Calculated properties

* Hf₆MnAs₂ (P31m, #157): GGA-PBEsol lattice parameter along the a axis 7.373 Å, length of lattice vector c 3.500 Å
* Bi₂Fe₄SO₈ (Pm, #6), intermediate pair configuration: r²SCAN (remark: not the ground state) lattice parameter along the a axis 8.318 Å, lattice parameter b 6.144 Å, length of lattice vector c 8.484 Å, minimum S–S separation 3.583 Å